Simulation summary

vacant Si site near the interface of SiO₂ on 4H-SiC(11̄00), 1.9 Å into the 4H-SiC from interface 1, at a site bonded to 4 C / HSE06 (remark: one site in one model; shallow levels aren't counted; the defect moves or rebonds away from this site; its rebonding leaves an atom further out short of a bond; a broken-symmetry spin state) / most stable defect charge state at the valence-band edge of 4H-SiC 2 e / stable defect charge in the n-type limit (E_F = E_CBM) of 4H-SiC -3 e